[r2SCAN+U] rhombohedral CrInO3 in No. 148, at T = 300 K: phonon frequency below which 50% of the heat is carried = 69 cm⁻¹, phonon frequency below which 90% of the heat is carried = 169 cm⁻¹
[r2SCAN] orthorhombic ZnMgLa2S5 in No. 36: Ps = 32.1 μC/cm², ferroelectric switching barrier (upper bound) = 67.3 meV atom⁻¹, upper bound to the double-well depth of the polar distortion = 67.3 meV atom⁻¹, intrinsic coercive field Ec (upper bound) = 39.7 MV/cm, nonpolar reference energy per atom above the polar state = 67.3 meV atom⁻¹
[r2SCAN+U] rhombohedral MoLa3O6 in No. 148: percentage lattice strain Δa/a at 1% volume dilatation = 0.08, relative change in cell parameter c (%) for a relative volume change of 1% = 0.85
[r2SCAN] tetragonal ScBa2HO3 in No. 107, at T = 300 K: phonon frequency below which 50% of the heat is carried = 47 cm⁻¹, phonon frequency below which 90% of the heat is carried = 301 cm⁻¹